DFT results

amorphous mixed oxide of indium, gallium and zinc in the atomic proportions 2:2:1, O atom (bonded to 1 In, 1 Ga and 2 Zn at 1.91 to 2.34 Å), defect-free, quenched sample 5 by DFT (r2SCAN) (remark: such values missed their lab check; a learned potential made the glass) => ¹⁷O QCC (C_Q) -1.83 MHz, asymmetry η$_{Q}$ of the quadrupole coupling tensor 0.21